First-principles data

1. Zn2SrAsN (Cmcm): DFT-r2SCAN modulus of rigidity 37.7 GPa, modulus of elasticity in tension 97.3 GPa, Poisson's ratio σ 0.29, density ρ 5.82 g cm⁻³, bulk modulus 77.2 GPa, elastic anisotropy index Aᵁ 1.0
2. PdCoFe6 (R-3m): DFT-r2SCAN nearest-neighbour bond length d(Fe–Co) 2.43 Å, nearest-neighbour Fe–Fe distance 2.43 Å, nearest-neighbour bond length d(Fe–Pd) 2.54 Å